surface decomposition of CH3NH* to CH2NH* + H* on the Si termination of tetragonal-phase WSi2(112) | harmonic transition-state theory on optB88-vdW//rev-vdW-DF2 (remark: the same calculation in rev-vdW-DF2 missed its lab check on barriers) | log10 of the forward rate constant in s⁻¹ (200 °C): -0.3 | log10 of the forward rate constant in s⁻¹ (300 °C): 1.8 | log10 of the forward rate constant in s⁻¹ (400 °C): 3.3 | log10 of the backward rate constant in s⁻¹ (300 °C, per site at unit coverages): 4.3
gas-phase abstraction Co(acac)2 + H → Co(CH3C(O)CHC(CH2)O)(acac) + H2, acac: acetylacetonate | transition-state theory with Eckart tunneling on ωB97M-V//ωB97X-D3(BJ) (remark: not checked against measurements) | log10 of the reaction probability per collision (100 °C, high-pressure limit): -5.7 | log10 of the reaction probability per collision (200 °C, high-pressure limit): -5.0 | log10 of the reaction probability per collision (300 °C, high-pressure limit): -4.4 | log10 of the reaction probability per collision (400 °C, high-pressure limit): -4.0
reaction HMe-amd* → Me-amd* + H* on Rh(111), HMe-amd: N,N'-dimethylacetamidine, Me-amd: N,N'-dimethylacetamidinate | harmonic transition-state theory on rev-vdW-DF2 (remark: this method missed its lab check on barriers) | log10 of the forward rate constant in s⁻¹ (200 °C): 8.5 | log10 of the forward rate constant in s⁻¹ (300 °C): 9.6 | log10 of the forward rate constant in s⁻¹ (400 °C): 10.3 | log10 of the backward rate constant in s⁻¹ (300 °C, per site at unit coverages): 6.3 | log10 of the reaction probability per collision from the gas (300 °C): 0.0
an N vacancy with added F near the interface of Si3N4 on Si(001), 0.1 Å into the Si from interface 1 | HSE06 (remark: one site in one model; not checked against measurements) | binding energy (positive if bound) relative to interstitial F 4.5 Å into the amorphous Si3N4 (Fermi level at the VBM of Si): 2.99 eV | binding energy (positive if bound) relative to interstitial F 4.5 Å into the amorphous Si3N4 (Fermi level at mid-gap of Si): 2.65 eV | binding energy (positive if bound) relative to interstitial F 4.5 Å into the amorphous Si3N4 (Fermi level at the CBM of Si): 1.76 eV
a shorted capacitor of wurtzite Al0.67Sc0.33N (0001) between Pt(111) electrodes, 8 cation planes thick, ordered alloy with zigzag chains of the rarer cation, fcc Pt strained to fit the film, abrupt single-domain model, with Mg in place of all the outermost cations at its top interface, polarized away from the top interface, at the interface that the polarization points away from | r2SCAN+rVV10 (remark: not checked against measurements) | distance from the film's outermost cations to the electrode's first plane: 2.51 Å | buckling of the electrode's first plane: 0.02 Å | Bader charge of the nearer half of the electrode: 3.00 e/nm² | mean Bader charge of the film's outermost N: -1.45 e | greatest height of the film's N beyond its outermost cations: 1.23 Å
regular Al-O bond near the a-Al2O3/a-InGa3Zn2O8 interface, 1.9 Å into the amorphous Al2O3 from interface 1, total charge 0, reaction: Al-O + H2 → Al-H + H-O | HISS (remark: one path at one site in one model; not checked against measurements) | forward barrier: 0.90 eV | reverse barrier: 0.13 eV | reaction energy (final less initial state): 0.77 eV
nitrogen incorporated in place of oxygen in an amorphous oxide of In, Ga and Zn in the atomic ratio 2:1:1, oxygen position formerly bound to one gallium (1.87 Å) and two indium atoms (2.05, 2.14 Å) | r2SCAN (remark: a learned potential made the glass; not checked against measurements, and a related check on crystals missed; the RPA puts such levels lower in energy; one site in one model) | transition level below conduction band (+1/-1): 0.69 eV
BaAg2As2 (I4/mmm), DFT-r2SCAN optimised crystal structure | PBEsol | product ρλ of resistivity and mean free path (constant mean free path, along a): 40.2 ×10⁻¹⁶ Ω m² | product ρλ of resistivity and mean free path (constant mean free path, along c): 17.3 ×10⁻¹⁶ Ω m² | product ρλ of resistivity and mean free path (constant mean free path, from the conductivity's mean over directions): 27.9 ×10⁻¹⁶ Ω m²